First-principles data

LaPdCd (P-62m) was studied in r2SCAN, where its magnetic moment equals 0.00 μB per atom.
Within r2SCAN, the (211) surface of V7Ge (Pm-3) is found to have a work function Φ of 4.01 eV.
a Mn12Th2P7(12-30) slab (P-6, No. 174) was studied in r2SCAN, where its E_surf equals 1.57 J/m².
Within r2SCAN, the (110) surface of Sc3Cu3Sb4 (I-43d) is found to have an E_surf of 0.96 J/m².
Within r2SCAN, Ni2YSi (Pnma, No. 62) is found to have an enthalpy of formation of -0.71 eV atom⁻¹.
YSeBr (Pmmn, No. 59) was studied in r2SCAN, where its enthalpy of formation equals -2.19 eV atom⁻¹.
Within r²SCAN+U, the (10-11) surface of ecandrewsite (TiZnO3) (on: cation) (remark: with the NH3 split) is found to have an E_ads (NH3, metal/metalloid ion site) of -1.41 eV.
Within r²SCAN+rVV10, Al7Ni4La3 (C2/m, No. 12) is found to have an atomic volume of 18.1 Å^3/atom.
In15AuAs16 (I-43m, No. 217) was studied in r²SCAN+rVV10, where its atomic volume equals 27.9 Å^3/atom.
Within the study of a defect (r²SCAN, against HSE06's band edges), Zn_i in SnBaNa (Imm2, No. 44) is found to have a defect formation energy at mid-gap under the most favorable growth conditions of 0.31 eV and an interstitial formation energy at mid-gap (elemental reference) of 0.09 eV.
InGeTe3 (P-31m, No. 162) was studied in r²SCAN+rVV10, where its enthalpy of formation equals -0.26 eV atom⁻¹.
Within r²SCAN, against HSE06's band edges, N_S in CdMgS2 (P-4m2, No. 115) is found to have a donor CTL below the CB minimum of 2.65 eV, an acceptor level above the VBM of 0.99 eV and a distance of the deepest charge transition level from the closer band edge of 0.99 eV.
Within r2SCAN, the (110) surface of InGa7As8 (F-43m) is found to have a non-dissociative CH4 adsorption energy with the r2SCAN functional of -0.09 eV.
Experimentally, Cd (P63/mmc) has a cohesive energy of 1.16 eV per atom (sublimation energy). Experimentally, Cd (hexagonal, P63/mmc) has a density of 8.65 g/cm³ (298 K). Within r2SCAN, fcc Cd is found to have a density ρ of 8.60 g/cc, a cohesion energy of 1.05 eV atom⁻¹ and a Fermi-level density of states of 0.342 per eV per atom.
an Ir2Ni(011) slab (Immm, No. 71) (no spin) was studied in r2SCAN, where its E_surf equals 2.76 J/m².
Hf7Ti(CN2)16 (C2) was studied in r²SCANh, where its atomic volume equals 15.8 Å^3/atom.